Within DFT (r2SCAN), orthorhombic Hg₄ZnS₂Se₃ (space group Imm2) is found to have a minimum optical phonon frequency ω_min at the Γ point (imaginary modes negative) of 14.71 cm⁻¹. Within PET-OMat-S (machine-learned potential), rhombohedral K₂LiSb (space group R3m) is found to have a minimum optical phonon frequency ω_min at the Γ point (imaginary modes negative) of 84.00 cm⁻¹. Within PET-OMat-S (machine-learned potential), rhombohedral TiNiSi₄ (space group R-3m) (-1.5% uniaxial strain along [11-20]) is found to have a minimum optical phonon frequency ω_min at the Γ point (imaginary modes negative) of 157.7 cm⁻¹. Rb2ThAu2Te4 (space group C2/m) was studied in PET-MAD-S 1.6 (machine-learned potential), where its minimum optical phonon frequency ω_min at the Γ point (imaginary modes negative) equals 16.26 cm⁻¹. Within vdW-DF2, hexagonal CsBaCO₃F (space group P-6m2) is found to have a minimum optical phonon frequency ω_min at the Γ point (imaginary modes negative) of 70.12 cm⁻¹. tetragonal CdHg₂ZnTe₄ (space group P-4m2) was studied in DFT-PBEsol, where its minimum optical phonon frequency ω_min at the Γ point (imaginary modes negative) equals 24.07 cm⁻¹. hexagonal La₂YScO₆ (space group P-6m2) was studied in r2SCAN+D3(BJ)-ATM, where its minimum optical phonon frequency ω_min at the Γ point (imaginary modes negative) equals 87.58 cm⁻¹, its average ε_∞ equals 3.539, its directionally averaged long-wavelength refractive index equals 1.881 and its optical anisotropy Δn (n_e − n_o) equals 0.239. tetragonal Ru₂Ga₃ (space group I4/mmm) (-0.75% uniaxial strain along [100]) was studied in DFT (r2SCAN), where its minimum optical phonon frequency ω_min at the Γ point (imaginary modes negative) equals 110.1 cm⁻¹. tetragonal BaAl₄Ge₂Si (space group P4/mmm) was studied in DFT-PBEsol, where its minimum optical phonon frequency ω_min at the Γ point (imaginary modes negative) equals 67.10 cm⁻¹, its ρ_ph(300 K) in the ab plane equals 19.41 μΩ cm, its c-axis electron-phonon resistivity at room temperature equals 112.1 μΩ cm, its λ equals 0.646 and its electron mean free path at room temperature equals 7.706 nm. Within PET-OMat-S (machine-learned potential), tetragonal Sc₂AgAl (space group P4/mmm) (on the lattice of Sc2CuAl) is found to have a minimum optical phonon frequency ω_min at the Γ point (imaginary modes negative) of 136.6 cm⁻¹. orthorhombic Al₂Ga₂SbAs₃ (space group Pmm2) (-0.75% biaxial strain in the (001) plane) was studied in DFT (r2SCAN), where its minimum optical phonon frequency ω_min at the Γ point (imaginary modes negative) equals 59.52 cm⁻¹. Within DFT (r2SCAN), monoclinic AgZnSO₄F (space group C2/c) (on the lattice of NaZnSO4F) is found to have a minimum optical phonon frequency ω_min at the Γ point (imaginary modes negative) of 12.24 cm⁻¹. Within DFT (r2SCAN), monoclinic Mg₂ZnTe₃ (space group Cc) is found to have a minimum optical phonon frequency ω_min at the Γ point (imaginary modes negative) of 42.16 cm⁻¹. Within EAM (force field), Co2AgAl (space group P3m1) is found to have a minimum optical phonon frequency ω_min at the Γ point (imaginary modes negative) of 71.42 cm⁻¹. monoclinic KAgZn₃O₄ (space group Cm) was studied in MACE-MPA-0 (machine-learned potential), where its minimum optical phonon frequency ω_min at the Γ point (imaginary modes negative) equals 39.90 cm⁻¹. orthorhombic Ga₃AlPAs₃ (space group Pmm2) (+1.5% biaxial strain in the (001) plane, other dimensions held) was studied in DFT-PBEsol, where its minimum optical phonon frequency ω_min at the Γ point (imaginary modes negative) equals 72.65 cm⁻¹. Within hybrid DFT (HSE06), tetragonal CaTiPt₂Ge (space group I-4m2) is found to have a minimum optical phonon frequency ω_min at the Γ point (imaginary modes negative) of 89.49 cm⁻¹. Within hybrid DFT (HSE06), CdIn4P4Se (space group R3m) (+2.4% shear strain between [1-100] and [11-20]) is found to have a minimum optical phonon frequency ω_min at the Γ point (imaginary modes negative) of 34.19 cm⁻¹. monoclinic BaSr₂CaTe₄ (space group P2/m) (+1% biaxial strain in the (100) plane, other dimensions held) was studied in DFT-PBEsol, where its minimum optical phonon frequency ω_min at the Γ point (imaginary modes negative) equals 45.44 cm⁻¹, its average ε_∞ equals 6.346 and its directionally averaged long-wavelength refractive index equals 2.519. Within DFT (r2SCAN), tetragonal EuNiZnAl₂ (space group I4mm) is found to have a minimum optical phonon frequency ω_min at the Γ point (imaginary modes negative) of 109.9 cm⁻¹. AlPSnS (space group P3m1) was studied in r2SCAN+D3(BJ), where its minimum optical phonon frequency ω_min at the Γ point (imaginary modes negative) equals 73.66 cm⁻¹. Within DFT-PBEsol, trigonal Pt₇Ni₂ (space group P-31m) (at 2.5 GPa) is found to have a minimum optical phonon frequency ω_min at the Γ point (imaginary modes negative) of 68.55 cm⁻¹. Co8B3C (space group P422) was studied in DFT (r2SCAN) (remark: doubtful), where its minimum optical phonon frequency ω_min at the Γ point (imaginary modes negative) equals -39.61 cm⁻¹. Within PET-OMat-S (machine-learned potential), tetragonal Pt₃ZnGa₂ (space group P4/mmm) is found to have a minimum optical phonon frequency ω_min at the Γ point (imaginary modes negative) of 38.09 cm⁻¹.